DFT results

PBEsol run on α-cristobalite SiO2(101) with 4.9 single silanols per nm², band of the O-H stretch of OH bonded to Si (one mode per cell) at the reacting site before the step O-SiMe3* + SiH(NMe2)3 → O-SiH(NMe2)2* + SiMe3(NMe2) (earlier: SiMe3(NMe2) binds at O-H and loses NMe2 as HNMe2), 1.6 nm² cell (remark: not checked against measurements) finished: surface-normal component of the infrared intensity per cell = 30 km/mol
r2SCAN+rVV10 run on otherwise clean Si(001)-2×1, band of the bend of SiH bonded to Ge and two Si (mixed with the motion of the slab's own bonds; the lower in wavenumber of 2 such; one mode per cell) at the reacting site after the step SiH2* → SiH* + H* (bridging neighbouring atoms of two dimers in one row (Si and Ge)), 2.4 nm² cell (remark: not checked against measurements; the product may have lower forms) finished: surface-normal component of the infrared intensity per cell = 0.0 km/mol
PBEsol run on β-phase Si3N4 (0001) surface with areal densities of 6.0 NH2/nm² and 6.0 NH/nm², band of the rock of NH2 bonded to Si (3 modes per cell) at the reacting site after the step N-H* + SiMe3(NMe2) → N-SiMe2(NMe2)* + CH4, cell area 1.5 nm² (remark: not checked against measurements; the product may have lower forms) finished: surface-normal component of the infrared intensity per cell = 16 km/mol
rev-vdW-DF2 run on amorphous InGaZnO4 with 6.9 OH per nm², band of the bend of OH bonded to Mo (mixed with the torsion of OH bonded to Mo; one mode per cell) at the reacting site after the step O-MoO2Cl* + H2O → O-MoO2(OH)* + HCl (earlier: MoO2Cl2 binds at O-H and loses Cl as HCl), 1.2 nm² cell (remark: not checked against measurements; one small patch, and a learned potential made the glass; the product may have lower forms) finished: surface-normal component of the infrared intensity per cell = 15 km/mol
r2SCAN+rVV10 run on 4H-SiC(0001), with one OH on each top Si atom, band of the torsion of CH3 bonded to Si (mixed with the skeletal bend at Si bonded to three C and O; 2 modes per cell) at the reacting site after the step O-H* + SiMe3(NMe2) → O-SiMe3* + HNMe2, 1.0 nm² cell (remark: not checked against measurements; an idealized termination; the product may have lower forms; less sure, as it couples to atoms that were held) finished: surface-normal component of the infrared intensity per cell = 0.2 km/mol
PBEsol run on hydroxylated monoclinic HfO2(-111), with 2.3 terminal OH and 2.3 bridging OH per nm², band of the bend of CH bonded to two C and Ru (the 5th highest in wavenumber of 6 such; 2 modes per cell) at the reacting site after the step O-H* + RuCp2 → O-Ru(C5H5)* + CpH, 1.3 nm² cell (remark: not checked against measurements; the product may have lower forms) finished: surface-normal component of the infrared intensity per cell = 2.4 km/mol
HSE06-D3(BJ) run on OH-terminated α-Al2O3(0001) with 15.3 bridging OH nm⁻², band of the Al-O stretch of OH bonded to two Al (one mode per cell) at the reacting site after the step O-H* + SiMe3Cl → O-SiMe3* + HCl, cell area 1.4 nm² (remark: not checked against measurements; the product may have lower forms; less sure, as it couples to atoms that were held) finished: surface-normal component of the infrared intensity per cell = 4.1 km/mol
PBEsol run on bare GaN(10-10), band of the antisymmetric deformation of CH3 bonded to N (mixed with the umbrella of CH3 bonded to N; 17 modes per cell) at the reacting site after the step Hf(NMe2)4 → Hf(NMe2)3* + NMe2*, 1.0 nm² cell (remark: not checked against measurements; the product may have lower forms; rough, from few k-points) finished: IR band intensity per simulation cell (sum over both field directions parallel to the surface) = 240 km/mol
PBEsol run on clean Si0.5Ge0.5(001)-(2×1) surface, band of the twist of SiH2 bonded to two Si (mixed with the wag of SiH2 bonded to two Si; rock of SiH3 bonded to Si; one mode per cell) at the reacting site after the step Si2H6(g) → Si2H5* + H* (at the two atoms of one dimer (bare Si and bare Si)), cell area 2.5 nm² (remark: not checked against measurements; the product may have lower forms; rough, from few k-points) finished: IR band intensity per simulation cell (sum over both field directions parallel to the surface) = 590 km/mol
PBEsol run on Ir(111) with no preadsorbed species, band of the bend of CH bonded to two C and Ir (the 5th highest in wavenumber of 5 such; 3 modes per cell) at the reacting site after the step RuCp2 → Ru(C5H5)* + C5H5*, cell area 1.0 nm² (remark: not checked against measurements; the product may have lower forms) finished: surface-normal component of the infrared intensity per cell = 2.2 km/mol
r2SCAN+rVV10 run on Mo(110) with no preadsorbed species, band of the bend of SiH bonded to three Mo (the higher in wavenumber of 2 such; one mode per cell) at the reacting site after the step SiH4 → SiH3* + H*, cell area 1.1 nm² (remark: not checked against measurements; the product may have lower forms) finished: surface-normal component of the infrared intensity per cell = 0.0 km/mol
PBEsol run on W(110) with no preadsorbed species, band of the C-C stretch of CH bonded to two C and W (mixed with the bend of CH bonded to two C and three W; the lower in wavenumber of 2 such; 2 modes per cell) at the reacting site after the step RuCp2 → Ru(C5H5)* + C5H5*, cell area 1.1 nm² (remark: not checked against measurements; the product may have lower forms) finished: surface-normal component of the infrared intensity per cell = 1.7 km/mol
PBEsol run on zincblende ZnS(110) surface with one H2S adsorbed per surface Zn atom and 1/3 of the molecules dissociated to SH + H, band of the S-H stretch of weakly hydrogen-bonded SH2 bonded to Zn (the 3rd highest in wavenumber of 4 such; one mode per cell), cell area 1.2 nm² (remark: not checked against measurements; rough, from few k-points) finished: IR band intensity per simulation cell (sum over both field directions parallel to the surface) = 2400 km/mol
r2SCAN+rVV10 run on clean Ge(100)-p(2×2) with buckled dimers, band of the skeletal bend at Ge bonded to three Ge and N (mixed with the motion of the slab's own bonds; torsion of CH3 bonded to N; one mode per cell) at the reacting site after the step SiMe3(NMe2) → SiMe3* + NMe2*, cell area 1.3 nm² (remark: not checked against measurements; the product may have lower forms) finished: surface-normal component of the infrared intensity per cell = 0.0 km/mol
r2SCAN+rVV10 run on Ru(0001) with no preadsorbed species, band of the bend of OH bonded to three Ru (mixed with the antisymmetric Ru-O stretch of OH bonded to three Ru; 2 modes per cell) at the reacting site after the step H2O → OH* + H* (H2O dissociates at a bond to H), cell area 1.0 nm² (remark: not checked against measurements; the product may have lower forms) finished: surface-normal component of the infrared intensity per cell = 0.0 km/mol
PBEsol run on pristine InP(110), band of the symmetric Si-C stretch of CH3 bonded to Si (one mode per cell) at the reacting site after the step SiMe3(NMe2) → SiMe3* + NMe2*, cell area 1.5 nm² (remark: not checked against measurements; the product may have lower forms) finished: surface-normal component of the infrared intensity per cell = 3.1 km/mol